Simulation summary

With GFN1-xTB (tight binding), we obtain for ordered W0.5Mo0.5Se2 (P-3m1) (+1.5% biaxial strain in the (0001) plane) (remark: doubtful: it relaxed to a cell whose proportions differ from the given one's by over 8%) an elastic strain energy of 4.711 meV per atom and a mean biaxial stress (tension positive) of 2.525 GPa.
With PET-MAD-S 1.6 (machine-learned potential), we obtain for VReIrPt (Pmm2) (-4.5% biaxial strain in the (001) plane) an elastic strain energy of 116.4 meV per atom and a mean biaxial stress (tension positive) of -33.68 GPa.
Calculations on Cu2CdSnO4 (C2/m) (+0.75% biaxial strain in the (001) plane) with PBE+U+D3(BJ) yield an elastic strain energy of 0.871 meV per atom and a mean biaxial stress (tension positive) of 1.348 GPa.
Calculations on TlGaSSe (P3m1) (+1.5% biaxial strain in the (0001) plane) with PET-OMAD-S+D3(BJ) (machine-learned potential) yield an elastic strain energy of 2.888 meV per atom and a mean biaxial stress (tension positive) of 1.290 GPa.
With r2SCAN+D3(BJ), we obtain for HfPtS4 (P2/m) (-1.5% biaxial strain in the (100) plane) an elastic strain energy of 4.688 meV per atom and a mean biaxial stress (tension positive) of -2.470 GPa.
Calculations on ordered W0.5Mo0.5O3 (Cmm2) (+3% uniaxial strain along [001], other dimensions held) with DFT (PBE) yield an elastic strain energy of 3.899 meV per atom and a uniaxial stress (tension positive) of 2.930 GPa.
With CHGNet 0.3.0 (machine-learned potential), we obtain for Nb5MoN6 (P-6m2) (-3% biaxial strain in the (0001) plane, other dimensions held) an elastic strain energy of 37.67 meV per atom and a mean biaxial stress (tension positive) of -23.11 GPa.
Calculations on In6NP3Sb2 (P3m1) (-2.4% uniaxial strain along [1-100], other dimensions held) with PET-OMat-S (machine-learned potential) yield an elastic strain energy of 3.781 meV per atom and a uniaxial stress (tension positive) of -1.859 GPa.
Calculations on SrLuCuS3 (Cmcm) (+1.5% biaxial strain in the (001) plane) with DFT (PBE) yield an elastic strain energy of 3.604 meV per atom and a mean biaxial stress (tension positive) of 1.901 GPa.
Calculations on ordered GeSe0.5Te0.5 (Cm) (+1.5% uniaxial strain along [010]) with r2SCAN meta-GGA yield an elastic strain energy of 1.198 meV per atom and a uniaxial stress (tension positive) of 0.986 GPa.
With PET-OMAD-S (machine-learned potential), we obtain for A15 Nb3Rh (+1.6% biaxial strain in the (001) plane, other dimensions held) an elastic strain energy of 11.13 meV per atom and a mean biaxial stress (tension positive) of 6.453 GPa.
With SevenNet-0 (machine-learned potential), we obtain for GaNbO4 (Pmc21) (+0.75% shear strain between [100] and [010]) an elastic strain energy of 0.112 meV per atom and a shear component of the stress tensor of 0.278 GPa.
Calculations on Ti4CoAl7 (Imm2) (-1.5% biaxial strain in the (001) plane) with EAM (force field) yield an elastic strain energy of 2.335 meV per atom and a mean biaxial stress (tension positive) of -1.554 GPa.
With PET-OMAD-S+D3(BJ) (machine-learned potential), we obtain for Janus SnSSe (+1% biaxial strain in the (0001) plane) an elastic strain energy of 1.594 meV per atom and a mean biaxial stress (tension positive) of 1.107 GPa.
With r2SCAN+SOC, we obtain for an isolated sheet of WSSe (+1% biaxial strain in its plane) an elastic strain energy of 3.098 meV per atom and a mean in-plane stress (σxx + σyy)/2 (negative in compression) of 1.662 N/m.
Calculations on ordered SnSe1.25S0.75 (Cm) (+1.5% uniaxial strain along [001]) with PBE+D3(BJ) yield an elastic strain energy of 0.429 meV per atom and a uniaxial stress (tension positive) of 0.367 GPa.